Calculated properties

We ran DFT-r2SCAN on a (001) slab of LaPr₃ (#139) and found that its E_surf is 0.79 J/m^2.